Calculated properties

Formula  Case  Functional  Remark  ⁷¹Ga quadrupole coupling C_Q (eQV_zz/h) [MHz]  EFG tensor asymmetry
amorphous InGaZnO4 (cooled at 270 K/ps)  Ga atom (bonded to 4 O; 3.59 Å from the defect) at an O vacancy holding one H (charge +1; as H on metal; the missing O was bonded to 2 In and 1 Ga; nearest metals Ga at 1.5 Å, In at 2.2 Å, In at 2.7 Å, Ga at 3.5 Å and Ga at 3.6 Å)  r2SCAN  such values missed their lab check; a learned potential made the glass  -11.1  0.53